H interstitial near the o-HfO2(100)/a-SiO2 interface (1.8 Å into the amorphous SiO2 from interface 1, bonded to 1 O at charge +1, bonded to 1 Si at charge -1) was studied in HSE06 (remark: one site in one model; the H stays a proton, with its electrons on the stack's own atoms; this method missed its lab check), where its isotropic Hf-177 hyperfine coupling of the atom with the most spin (charge state 0) equals 375.4 MHz.